crystal; space group; case; functional; remark; result
monoclinic NbTiGe₂Si₂; C2; +1% [100] uniaxial strain; PBEsol; -; atomic volume 15 Å³/atom
trigonal Bi₂AlIn; P3m1; -; PBE; -; "density 6.354 g/cm^3; ⟨dNN⟩ 2.835 Å; a 4.681 Å; unit-cell edge length c 7.709 Å; average of the 4 shortest interatomic distances from the Bi site 2.876 Å"
monoclinic NbTaO₄; P2₁/c; +3% [100] uniaxial strain; PBEsol; -; "density of states within about 0.4 eV of the Fermi energy 0.441 states/eV per atom; E_strain 5.944 meV per atom; uniaxial stress σ (positive in tension) 5.742 GPa"
rhombohedral Hf₂NO; R-3m; -; TPSS; -; "density of states within about 0.2 eV of the Fermi energy 0.401 states/eV per atom; Fermi-surface average of vF 7.011 10⁵ m/s"
Al5B2As7; R3m; -; PET-OMAD-S (machine-learned potential); without LO-TO splitting; highest Γ-point phonon frequency 618 1/cm
γ′-Co₃Nb; -; -; PBE; -; calculated band gap 0.0 eV
trigonal Hg₃Pb₃S₃TeSe₂; P31m; -; PET-OMAD-S (machine-learned potential); -; lowest zone-center optical phonon frequency (negative if imaginary) 10.57 1/cm
rhombohedral In₂CO; R3m; -; SevenNet-l3i5 (machine-learned potential); -; lowest zone-center optical phonon frequency (negative if imaginary) 80.14 1/cm